compound & space group & system & theory & remark & calculated E_g (direct) [eV] & experimental value \\
\hline
Ge3 N8 Si3 & P31c & (0001)-plane biaxial strain: +3%, cell clamped out of plane & PBE0@PBE & - & 5.113 & - \\
B1 Ga1 N1 P1 & P3m1 & - & r2SCAN & - & 0.729 & - \\
Al1 As1 In1 P1 & Pmm2 & using the InGaPAs cell parameters & r2SCAN & - & 1.562 & - \\
As2 Ga1 In3 P2 & Cm & uniaxial strain ∥ [010]: +1%, transverse dimensions constant & HSE06@PBE & - & 0.797 & - \\
Ga1 In1 Se2 & P-6m2 & - & r2SCAN+D3(BJ) & - & 0.903 & - \\
hexagonal WO3 & P6/mmm & - & r2SCAN & doubtful & 1.732 & WO3 (P21/c): smallest direct gap = 3.5 eV (direct optical gap, photoelectrochemical) \\
C1 Si1 & P3m1 & - & PBE0 & - & 4.679 & C1 Si1 (cubic, F-43m): smallest direct gap = 6.0 eV (300 K) \\
S1 Se1 Sn1 & - & 2D sheet & LDA & - & 1.327 & - \\
Ca2 O6 Ti1 Zr1 & P4/mmm & - & WC & - & 1.941 & - \\
ZrSiO4 & P-421m & - & r2SCAN & - & 3.227 & - \\
BN & - & sheet & HSE06 & - & 6.097 & - \\
CdZn5STe5 & P3m1 & - & r2SCAN+D3(BJ) & - & 0.749 & - \\